Calculations on Na2S [P63/mmc, hexagonal] with HSE06 yield a computed Eg (direct) of 2.80 eV.

With r²SCAN, we obtain for LiCu2Al [Fm-3m, cubic] a cell volume per atom of 12.4 Å^3/atom.

With r²SCAN+rVV10, we obtain for Hg3In2Se6 [R3, rhombohedral] a larger of the average electron and hole effective masses of 1.19 m₀.

With r²SCAN, of the electrons alone, we obtain for Cu3NbTeSe3 [R3m] an optical refractive index of 2.731 and a n_max − n_min of 0.049.

With PBE, we obtain for KZnAl3Ge [Cmcm, orthorhombic] a cell volume per atom of 23.8 Å^3/atom.

Calculations on BaBeF4 [I41/amd, tetragonal] with HSE06 yield a computed Eg (direct) of 9.60 eV.

Calculations on β-MgPd3 [Pm-3m, cubic] with isotropic Eliashberg theory in PBEsol yield a superconducting critical temperature Tc from the isotropic Eliashberg equations of 0.0 K.

With perturbation theory for the dielectric response (r²SCAN), we obtain for NaInBr2 [P4/mmm, tetragonal] a high-frequency relative permittivity used in polaron modelling of 5.16.

Calculations on Ho2InGe2 [P4/mbm, tetragonal] with r²SCAN (remark: 4f moments left out) yield a net magnetic moment μ of 0.00 μ_B/atom.

Calculations on BiP [Cmc21] with LDA yield a formation energy of 0.14 eV/atom.

Calculations on TiSb2O6 [P3] with r²SCAN+rVV10 yield a cell volume per atom of 13.0 Å^3/atom.

Calculations on TiIn [P4/mmm, tetragonal] with PBEsol with the coupling to phonons yield an electronic heat capacity coefficient γel of 4.53 mJ/(mol K²).